Computed values

the reaction (CH3)2NNH2* → N(CH3)2* + NH2* on Ru(0001) precovered with 5.9 CH3 per nm² (1.02 nm² cell) was studied in rev-vdW-DF2 (remark: this method missed its lab check on clean surfaces' barriers; any barrier to entering the layer is left out), where its energy of the transition state relative to the gas-phase reactant equals -0.45 eV.